Calculated properties

Q: What does r2SCAN+rVV10 give for Li17Mg5Pd7Ge7Te4 in R3m?
A: The shear modulus is 30 GPa and the Young's modulus is 76 GPa.

Q: What does r2SCAN+U give for magnesium vanadium oxide (Mg3VO4) in P2/c, #13?
A: The shear modulus is 127 GPa and the Young's modulus is 306 GPa.

Q: What does PBEsol give for scandium titanium nitride (ScTi4N4) in I4/m, #87?
A: The shear modulus is 155 GPa and the Young's modulus is 379 GPa.

Q: What does r2SCAN give for zincblende AlAs?
A: The shear modulus is 45 GPa and the Young's modulus is 113 GPa.
When AlAs (F-43m) is measured, the shear modulus is 44 GPa and the Young's modulus is 116 GPa.

Q: What does PBEsol give for zirconium niobium carbide (Zr2NbC3) in P63/mmc, #194?
A: The shear modulus is 158 GPa and the Young's modulus is 396 GPa.

Q: What does r2SCAN give for yttrium niobium boride (YNbB4) in Pbam, #55?
A: The shear modulus is 179 GPa and the Young's modulus is 418 GPa.

Q: What does r2SCAN give for potassium palladium fluoride (KPdF5) in P212121, #19?
A: The shear modulus is 11 GPa and the Young's modulus is 29 GPa.

Q: What does r2SCAN give for Ga4Sb3As in I-42m, #121?
A: The shear modulus is 37 GPa and the Young's modulus is 92 GPa.

Task: estimate the r2SCAN result for Ba2SrOs3Ir3B6 in Cmme.
Answer: shear modulus 55 GPa and Young's modulus 140 GPa

Task: estimate the r2SCAN+rVV10 result for yttrium technetium silicide (Y2Tc3Si) in P63/mmc, #194.
Answer: shear modulus 53 GPa and Young's modulus 145 GPa

Q: What does r2SCAN+rVV10 give for lanthanum platinum selenide (LaPt3Se4) in Pm-3n, #223?
A: The shear modulus is 30 GPa and the Young's modulus is 82 GPa.

Q: What does r2SCAN+U give for potassium nickel oxide (KNiO2) in I-42d, #122?
A: The shear modulus is 26 GPa and the Young's modulus is 69 GPa.

Q: What does r2SCAN give for VRuB4 in Pmmn?
A: The shear modulus is 237 GPa and the Young's modulus is 555 GPa.

Task: estimate the r2SCAN+rVV10 result for TlAgAlOF5 in Imma, #74.
Answer: shear modulus 29 GPa and Young's modulus 70 GPa

Q: What does r2SCAN give for Al2N3H3 in Cmc21, #36?
A: The shear modulus is 51 GPa and the Young's modulus is 121 GPa.

Q: What does r2SCAN+U give for lithium hafnium molybdenum oxide (Li2HfMoO6) in R3, #146?
A: The shear modulus is 75 GPa and the Young's modulus is 185 GPa.

Task: estimate the r2SCAN result for hexagonal VB2.
Answer: shear modulus 257 GPa and Young's modulus 597 GPa
Experimentally, it has a Young's modulus of 510 GPa.

Q: What does PBEsol give for Sc6O5 in C2/m?
A: The shear modulus is 93 GPa and the Young's modulus is 236 GPa.

Task: estimate the r2SCAN+U result for titanium oxide (Ti3O4) in C2/m, #12.
Answer: shear modulus 81 GPa and Young's modulus 207 GPa

Task: estimate the r2SCAN result for Ta2Zn3Al14Si in R-3m.
Answer: shear modulus 31 GPa and Young's modulus 84 GPa

Q: What does r2SCAN give for CoPt3 in Pm-3m?
A: The shear modulus is 97 GPa and the Young's modulus is 257 GPa.

Q: What does r2SCAN give for tin selenide (SnSe2) in Fd-3m, #227?
A: The shear modulus is 24 GPa and the Young's modulus is 58 GPa.

Q: What does r2SCAN give for lead bismuth sulfide (PbBi6S4) in R-3m, #166?
A: The shear modulus is 15 GPa and the Young's modulus is 39 GPa.

Task: estimate the r2SCAN result for Heusler Co2TiSn in Fm-3m.
Answer: shear modulus 92 GPa and Young's modulus 234 GPa

Q: What does r2SCAN give for palladium ruthenium oxide (Pd3RuO8) in R-3m, #166?
A: The shear modulus is 40 GPa and the Young's modulus is 105 GPa.

Q: What does PBEsol give for Zr3O4 in Amm2?
A: The shear modulus is 126 GPa and the Young's modulus is 316 GPa.

Task: estimate the r2SCAN+rVV10 result for InAsSe in Pnma, #62.
Answer: shear modulus 13 GPa and Young's modulus 33 GPa

Task: estimate the r2SCAN result for MgMo5O8 in P21/c.
Answer: shear modulus 84 GPa and Young's modulus 215 GPa

Task: estimate the r2SCAN result for PaMn2 in I4/mmm.
Answer: shear modulus 56 GPa and Young's modulus 135 GPa

Task: estimate the r2SCAN+U+rVV10 result for tantalum vanadium oxide (TaVO4) in I41md, #109.
Answer: shear modulus 105 GPa and Young's modulus 274 GPa

Q: What does r2SCAN+rVV10 give for magnesium iodide (MgI) in P63/mmc, #194?
A: The shear modulus is 7 GPa and the Young's modulus is 19 GPa.

Task: estimate the r2SCAN result for strontium hafnium vanadium oxide (Sr3HfV2O9) in P-3m1, #164.
Answer: shear modulus 108 GPa and Young's modulus 273 GPa